| formula | space group | functional | result |
|---|---|---|---|
| PuPt3K2O12 | R-3m | DFT (r2SCAN) | saturation magnetisation μ_0M_s 0.087 T; Fermi-level spin polarization -83 % |
| GaPtU | P-62m | DFT (r2SCAN) | electronic density of states at the Fermi level N(EF) 0.60 per eV per atom |
| Zn3NiHf4 | P4/mmm | DFT (r2SCAN) | E_f -0.26 eV atom⁻¹ |
| Sn2Pt9Hf | P4/mmm | DFT (r2SCAN) | atomic volume 16.2 A^3/atom |
| WVHf | Imma | DFT (r2SCAN) | mean ε2 over 800–2500 nm (interband only, no Drude term) 43 |
| TlPdPu2S4 | Cmcm | DFT (r2SCAN) | saturation magnetisation μ_0M_s 0.55 T; Fermi-level spin polarization 81 % |
| Ni2TmSi2 | I4/mmm | DFT (r2SCAN) | avg. Bader charge (Tm) 1.68 e; avg. Bader charge (Ni) -0.63 e; avg. Bader charge (Si) -0.21 e |
| BaBeNpS4 | P21/m | DFT (r2SCAN) | energy above the convex hull 74 meV/atom; atomisation energy per atom 4.98 eV atom⁻¹; density 5.33 g/cm3; spin-orbit-corrected formation energy per atom -1.829 eV atom⁻¹ |